| Formula | Space group | Case | Functional | Result |
|---|---|---|---|---|
| A15 tungsten | - | uniaxially strained by +2% along [111], zero transverse strain | DFT-r2SCAN | mean distance to the nearest neighbour 2.618 Å; shortest distance from W to its first shell of neighbours 2.547 Å; longest distance from W to its first shell of neighbours 3.152 Å |
| barium ruthenium sulfide (Ba₃RuS₆) | R3̄c, No. 167 | - | DFT-PBEsol | formation energy -1.23 eV/atom |
| C₉H₁₁NO₃ | P1, No. 1 | - | HSE06+D3 | computed smallest direct gap 4.724 eV |
| yttrium disilicate (Y₂Si₂O₇) | Fd3̄m, No. 227 | uniaxial strain ∥ [110]: -1% | DFT-r2SCAN | computed smallest direct gap 5.656 eV |